Calculated properties

crystal & space group & case & theory & remark & quadrupole coupling eQVzz/h of ⁷⁵As [MHz] & net spin on the atom (in its Voronoi cell) [electrons] \\
\hline
zinc-blende GaAs & F-43m & Sn on As's site, charge 0, spin 1/2, about C1 symmetry, nucleus: As with 4 Ga at 2.44 to 2.46 Å, 4.06 Å from the atom with the most spin & DD-PBE0 on HSE06 geometries & probably depends on the cell's size; sensitive to the k-mesh & 12.8 & 0.042 \\
4H-SiC & - & Mg–As complex (Mg$_\text{Si}$–As$_\text{Si}$), 4H polytype, charge 0, spin 1/2, on the quasi-cubic site of Si and the quasi-cubic site of Si, about C1 symmetry, nucleus: As with 4 C at 1.86 to 1.93 Å, part of the defect, 5.01 Å from the atom with the most spin & r2SCAN on HSE06 geometries & - & -38.8 & 0.002 \\